r2SCAN predicts that an isolated Ga solute atom in CoNi3Si4 (#11) (remark: it replaces Si) has an enthalpy of solution at saturation of 0.28 eV and a volume change of the host lattice of 2.4 Å³ per solute atom. r2SCAN gives an isolated Si solute atom in Ni2HfSb (#194) (remark: it replaces Sb) an enthalpy of solution at saturation of 0.41 eV and a volume change of the host lattice of -7.9 Å³ per solute atom. r2SCAN predicts that an isolated S solute atom in MoN (#194) (remark: it replaces N) has an enthalpy of solution at saturation of 2.49 eV and a volume change of the host lattice of 8.9 Å³ per solute atom. r2SCAN predicts that a dilute Au solute in Mn2Al3 (P4132) (remark: it replaces Al) has an enthalpy of solution at saturation of 0.62 eV and a volume change of the host lattice of 3.8 Å³ per solute atom. r2SCAN predicts that an isolated Cu solute atom in Ti6Sn2O (#164) (remark: it replaces Sn) has an enthalpy of solution at saturation of 0.64 eV and a volume change of the host lattice of -7.6 Å³ per solute atom. r2SCAN predicts that a dilute O(N) center in Zr4BN3 (#221) has an enthalpy of solution at saturation of 0.17 eV and a volume change of the host lattice of 0.5 Å³ per solute atom. r2SCAN gives a dilute B(Ge) center in A15 V3Ge an enthalpy of solution at saturation of 1.78 eV and a volume change of the host lattice of -8.0 Å³ per solute atom. r²SCAN+rVV10 gives an isolated Pd solute atom in In4SbAs3 (#215) (remark: it replaces As) an enthalpy of solution at saturation of 2.14 eV and a volume change of the host lattice of -6.1 Å³ per solute atom.